Calculations on a Zn atom (bonded to 4 O; 2.95 Å from the defect) at an O vacancy (charge +2; the missing O was bonded to 1 In, 1 Ga and 1 Zn; nearest metals In at 2.1 Å, Zn at 2.2 Å, Ga at 2.4 Å, Zn at 2.9 Å and Zn at 3.0 Å) in a-InGaZnO$_{4}$ with HSE06 on r2SCAN geometries (remark: such values missed their lab check; a learned potential made the glass) yield a ⁶⁷Zn quadrupole coupling constant (C_Q) of 23.4 MHz. With RPBE on r2SCAN geometries, we obtain for V on Ru's site at the I1 stacking fault on (0001) in Ru [P63/mmc] (remark: not checked against measurements; the reference site may not be converged) a segregation energy at the site closest to the fault plane (negative = bound) of -0.022 eV and a minimum segregation energy among sites near the fault, negative if attractive of -0.026 eV. With LAK on r2SCAN geometries, we obtain for an O atom (bonded to 1 In, 1 Ga and 2 Zn; 3.09 Å from the defect) at an O vacancy (charge 0; the missing O was bonded to 1 In and 3 Zn; nearest metals Zn at 1.5 Å, Zn at 1.7 Å, In at 1.9 Å, Zn at 2.5 Å and Zn at 3.6 Å) in amorphous In-Ga-Zn-O (In:Ga:Zn = 1:1:4) (remark: such values missed their lab check; a learned potential made the glass) an oxygen-17 quadrupolar coupling C_Q of 2.50 MHz. With PBEsol on r2SCAN+rVV10 geometries, we obtain for a free-standing (100) film of 10 cation layers cut from tetragonal (P42/nmc) HfO2 (indexed on a 3.6 × 3.6 × 5.2 Å cell, bare) (remark: not checked against measurements; it may have no barrier to the lower form; only metastable) a surface energy σ (mean of both faces) of 1.60 J m-2, an energy difference E − E$_{m}$ (m: bulk monoclinic P21/c phase) of 502.3 meV per cation and a magnitude of the vacuum-level step across the film of 0.00 eV. With DFT-r2SCAN, we obtain for the Sn$_{\mathrm{Zn}}$ defect in zinc-blende ZnS (M$_{tot}$ = 1 μ_B at q = +1, M$_{tot}$ = 0 μ_B at q = 0) (remark: such values missed their lab check) an emission FWHM at 0 K for electron capture in charge state +1 of 0.30 eV and an emission FWHM at 0 K for hole capture in charge state 0 of 0.27 eV. With r2SCAN-D4//ωB97X-D3(BJ), we obtain for an intermediate of the gas-phase ligand exchange Ta(CH3)3Cl2 + BH3 → TaH(CH3)3Cl + BH2Cl (singlet, with both the old and the new bonds) (remark: not checked against measurements) an enthalpy relative to the separated reactants at 298 K of -79.2 kJ mol⁻¹. Calculations on Si substituting for one Al atom at a depth of 2.8 Å in Al-terminated RuAl(100) with rev-vdW-DF2 (remark: this method missed its lab check on pure metals) yield a substitutional energy of Si at the Al site (μ_Si and μ_Al from the pure solids) of -0.16 eV and a segregation energy ΔE$_{seg}$ referenced to a like site 5.8 Å beneath the surface (negative values favour this site) of 0.20 eV. With DFT-PBEsol, we obtain for wurtzite AlN with 4.17% Lu on the cation sublattice (fully relaxed, one Al$_{46}$Lu$_{2}$N$_{48}$ SQS, lowest unconstrained polarization switching pathway found for 48 f.u.) (remark: not checked against measurements) a polarization reversal barrier of 84.3 meV per formula unit. Calculations on the gas-phase dissociative electron attachment e⁻ + Nb(NtBu)H3 → Nb(NtBu)H2⁻ + H with ωB97M-V//ωB97X-D3(BJ) (remark: not checked against measurements) yield a thermodynamic threshold (T = 0 K) of 1.88 eV. Calculations on gaseous FeCl(CO)3⁺ (quintet, cation of: tricarbonylchloroiron) with ωB97X-D3(BJ) yield a distance between Fe and Cl of 2.108 Å, a centre-to-ligand Fe–C distance of 2.167 Å, a smallest carbon–iron–carbon angle of 101 deg, a maximum C-Fe-C angle of 124 deg, a smallest C–Fe–Cl bond angle of 103 deg and a largest carbon–iron–chlorine bond angle of 112 deg. With DFT-r2SCAN, we obtain for the Ir$_{\mathrm{i}}$ defect in α-quartz silicon dioxide (M$_{tot}$ = 1 μ_B at q = +2, M$_{tot}$ = 2 μ_B at q = +1, metastable state at q = +1) (remark: a lower electronic state was found; such barriers missed their lab check, and real ones can be far lower) a Marcus-theory energy barrier to electron capture, initial charge +2 of 1.60 eV, a classical thermal barrier for hole capture from the 1D configuration-coordinate model, starting charge state +1 of 0.03 eV and a Marcus barrier height for hole trapping at the defect with charge +1 of 0.00 eV. Calculations on the reaction [C4H10O3Si]H* + Hf(NMe2)4 → [C4H10O3Si]Hf(NMe2)3* + HNMe2 (Hf(NMe2)4 = tetrakis(dimethylamido)hafnium) at a full inhibitor layer of butyltrihydroxysilane (bound by Si(nBu)(OH)3 + NH2* → SiC4H11O3* + NH3; 3.4 per nm²), less one molecule per cell, on amorphous Si$_{3}$N$_{4}$ surface with 4.3 NH$_{2}$ nm⁻² and 4.3 NH nm⁻² (1.16 nm² supercell, gas pressure 10 Pa) with transition-state theory on HSE06-D3(BJ)//r2SCAN+rVV10 (remark: not checked against measurements; an unconfirmed saddle; its edge-sharing tetrahedra may be unusually reactive; one patch of a glass that a learned potential made; the reference layer relaxed to a lower form; the separated products may be too high; the slab has a lower form; with estimated vibrations) yield a common logarithm of the net per-site reaction rate in s⁻¹ at 150 °C, competition from other reactions ignored of 4.1, a common logarithm of the net per-site reaction rate in s⁻¹ at 250 °C, competition from other reactions ignored of 3.9 and a common logarithm of the net per-site reaction rate in s⁻¹ at 350 °C, competition from other reactions ignored of 2.8. With PBEsol on rescaled r2SCAN geometries, we obtain for scandium trialuminide [Pm$\bar{3}$m] (remark: not checked against measurements) an area-normalized bulk ballistic conductance G$_{bal}$/A along [001] at 300 K of 0.584 ×10¹⁵ S/m². Calculations on one Al atom on a free-standing 1H-WSe$_{2}$ sheet missing one complete WSe_6 trigonal prism with rev-vdW-DF2 on r2SCAN+rVV10 geometries (remark: the same calculation in r2SCAN+rVV10 missed its lab check; the empty opening is metastable) yield an E$_{b}$ at the lowest-energy site, relative to the free atom (positive = bound) of 5.98 eV and an energy change from an adatom on the pristine sheet to the most stable site of -5.09 eV. With RPBE, we obtain for aluminum arsenide [F$\bar{4}$3m] (pure shear stress on the (111) plane in the [1$\bar{1}$0] direction) (remark: not checked against measurements) a γ$_{eng}$ at τ$_{peak}$ of 31.5 %. With LAK + Boltzmann transport with a constant relaxation time, we obtain for intermetallic La$_{3}$Os [Pnma] (r2SCAN-relaxed structure, c < a < b) (remark: the same calculation in r2SCAN missed its lab check on Hall coefficients for a constant mean free path) an ordinary Hall effect (OHE) coefficient in a weak a-axis magnetic field at 295 K (negative for electrons) of 0.410 ×10⁻¹⁰ m³/C, a normal Hall coefficient at 295 K (low field along b, negative for n-type conduction) of 2.28 ×10⁻¹⁰ m³/C, an ordinary weak-field Hall coefficient at 295 K with the field along the c axis (negative for electron-like carriers) of -19.3 ×10⁻¹⁰ m³/C and an ordinary ⟨R$_{H}$⟩ (295 K, B → 0, orientation average) of -5.54 ×10⁻¹⁰ m³/C. With r2SCAN ΔSCF on r2SCAN+rVV10 geometries, we obtain for a Cl atom (bonded to Mo) of intact adsorbed MoCl5 on pristine cobalt (0001) substrate (coverage 1.19 × 10¹⁴ cm⁻²) (remark: its lab check passed, but had no case like this; at best metastable, as a reacted form is lower; a charge-transfer final state, so the main line may lie higher) an E$_{B}$(Cl 2p3/2) (E$_{F}$ = 0, calibrated to one experimental line) of 197.56 eV. Calculations on antipolar orthorhombic (Pbca) Hf0.5Zr0.5O2 with Gd on 6.25% of the cation sites and compensating vacancies on 1.56% of the O sites (clamped to the polar phase's (111) plane at -2% biaxial strain, in its own lowest orientation, one quasi-random Hf15Zr15Gd2O63 cell) with HSE06 on r2SCAN+rVV10 geometries (remark: not checked against measurements; 4f levels left out) yield a highest occupied level relative to that of the polar Pca2_1 film, aligned at the anions of -0.08 eV and a conduction-band-minimum shift from the polar Pca21 film's value, anion-aligned of -0.03 eV. Calculations on the gas-phase silylation Ta((CH3)3CN)(N(CH3)2)3 + Si2H6 → Ta((CH3)3CN)(N(CH3)2)2(SiH3) + SiH3N(CH3)2 with PBE0-D3(BJ)//ωB97X-D3(BJ) (remark: not checked against measurements) yield an enthalpy of reaction at 298 K of 31.4 kJ mol⁻¹. Calculations on AlMe3 adsorbed on TiN(111), with a full layer of NH in the places of the next N (coverage 1.08 per nm², intact) with rev-vdW-DF2 (remark: an idealized termination) yield a shortest bond from adsorbate Al to surface N of 2.07 Å. Calculations on the reaction 1/2 Br2(g) → Br(surface) on Br adsorbed on clean Al(111), coverage 7.3 nm⁻² (0.83 nm² surface cell) with rev-vdW-DF2//r2SCAN+rVV10 (remark: r2SCAN+rVV10 missed its lab check; a rebuilt layer, which a real surface needn't reach) yield a cumulative average reaction energy up to this coverage, starting from zero of -1.78 eV and a mean energy of reaction for raising the coverage from 4.8 per nm² to this value of -1.74 eV. Calculations on the reaction SiH3(NiPr2) → SiH3* + NiPr2* (SiH3(NiPr2) = (diisopropylamino)silane) at a full inhibitor layer of butanethiol (bound by BuSH → C4H9S* + ½ H2; 5.9 per nm²), less one molecule per cell, on clean (110) surface of molybdenum (1.54 nm² supercell, gas pressure 10 Pa) with transition-state theory on optB88-vdW//r2SCAN+rVV10 (remark: not checked against measurements; from a constrained structure, not a true saddle; the inhibitors move aside, over an unknown barrier; with estimated vibrations) yield a log k (base 10, k in s⁻¹) for the surface reaction from the adsorbed state at 250 °C of -14.7. With r2SCAN+rVV10, we obtain for the reaction OH* + BuSH → SBu* + H2O (BuSH = butanethiol) on amorphous Ta$_{2}$O$_{5}$ surface with an OH density of 4.7 nm⁻² (1.27 nm² supercell) (remark: one patch of a glass that a learned potential made; the slab has a lower form) a H–O separation at the saddle point for the bond that forms of 1.26 Å, a Ta–S separation at the saddle point for the bond that forms of 2.63 Å, a d$_{TS}$(S–H) of the bond cleaved in the reaction of 1.59 Å, a d$_{TS}$(Ta–O) of the bond cleaved in the reaction of 2.06 Å, a lower limit of the transition-state imaginary frequency of 1036 1/cm and a ΔZPE‡ relative to the separated reactants of 0.00 eV. Calculations on the formation of PtCl(CO)2 and CH3Cl from PtCl2(CO)2 and CH3 via gas-phase abstraction with PW6B95-D3(BJ)//ωB97X-D3(BJ) (remark: the same calculation in ωB97M-V missed its lab check on activation energies; strong spin-orbit coupling is left out) yield a ΔH‡ (298 K, doublet path, vs. separated reactants) of 39.2 kJ mol⁻¹. With RPBE, we obtain for substitutional W on Ti sites at the (011) twin boundary of C54-TiSi$_{2}$ (1 solute atom per 1.13 nm², axes chosen with a < b < c) (remark: not checked against measurements) a minimum segregation energy over all sites, relative to a substitutional site in bulk TiSi$_{2}$ (negative if bound) of 0.08 eV. Calculations on silver bismuth oxide (Ag$_{2}$BiO$_{3}$) [Pnna] (structure optimized with r2SCAN, axes chosen so that c > b > a) with PBEsol + Boltzmann transport with a constant relaxation time (remark: the same calculation in r2SCAN missed its lab check on Hall coefficients for a constant mean free path; its Fermi surface is small, so slight doping could change this greatly; so anisotropic that a polycrystal's value can lie far from the mean) yield an ordinary Hall effect (OHE) coefficient in a weak a-axis magnetic field at 295 K (negative for electrons) of -293 ×10⁻¹⁰ m³/C, a normal Hall coefficient at 295 K (low field along b, negative for n-type conduction) of -195 ×10⁻¹⁰ m³/C, an ordinary weak-field Hall coefficient at 295 K with the field along the c axis (negative for electron-like carriers) of 121 ×10⁻¹⁰ m³/C and an ordinary ⟨R$_{H}$⟩ (295 K, B → 0, orientation average) of -123 ×10⁻¹⁰ m³/C. Calculations on the loss of one H atom from adsorbed CH$_{3}$CH$_{2}$CH$_{2}$ to the Pt(111) surface, leaving CH$_{3}$CH$_{2}$CH* and H* with harmonic transition-state theory on optB88-vdW//rev-vdW-DF2 (remark: the same calculation in rev-vdW-DF2 missed its lab check on barriers) yield a log10(k$_{1}$/s⁻¹), forward step, T = 200 °C of 5.4, a log10(k$_{1}$/s⁻¹), forward step, T = 300 °C of 6.7, a log10(k$_{1}$/s⁻¹), forward step, T = 400 °C of 7.7 and a log10 of the backward rate constant in site⁻¹ s⁻¹ at 300 °C and unit coverages of 6.5. With ωB97M-V//ωB97X-D3(BJ), we obtain for the gas-phase dissociative ionization e⁻ + As(OMe)2 → As(OMe)⁺ + OCH3 + 2 e⁻ (remark: not checked against measurements) a thermodynamic threshold (T = 0 K) of 10.95 eV. Calculations on wurtzite GaN with Li on 12.5% of the cation sites and Si on 25% of the cation sites (stress-free, one quasi-random Ga30Si12Li6N48 cell, single domain) with DFT (LDA) (remark: not checked against measurements) yield a C$_{11}$ of 338 GPa, a C$_{12}$ of 122 GPa, a C$_{13}$ of 93 GPa, a C$_{33}$ of 375 GPa and a C$_{44}$ of 94 GPa. With ωB97X-D3(BJ), we obtain for gaseous Rh(CH2CHCH2)(C2H5)I(CO) an electric dipole moment of 5.71 D. Calculations on WBr5⁻ formation by gas-phase elimination of atomic Br from WBr6⁻ with ωB97M-V//ωB97X-D3(BJ) (remark: not checked against measurements; far from the other functionals) yield an E$_{diss}$ at 0 K of 1.80 eV. With r2SCAN on HSE06 geometries, we obtain for the v$_{\mathrm{O}}$ defect in hafnium orthosilicate [I4$_{1}$/amd] (charge +1, spin 1/2, about Cs symmetry, nucleus: O with 1 Si at 1.66 Å and 2 Hf at 2.14 to 2.26 Å, 3.88 Å from the atom with the most spin) (remark: this charge is never the stable one; the sign means little, as η is near 1) a quadrupolar coupling constant χ of oxygen-17 of 3.56 MHz.